Computed values

RPBE//r2SCAN+rVV10 predicts that the reaction Al* + BBr3(g) → [1 B in Al's place]* + AlBr3(g) at a top Al atom (originally bonded to 3 O) on bare α-Al2O3(0001) (1.37 nm² cell) (remark: not checked against measurements) has a reaction energy of the conversion of -2.23 eV.